## monoclinic TlBSe₃ [Cc]
HSE06, on the structure from r²SCAN+rVV10 results
high-frequency dielectric constant (HSE06): 7.26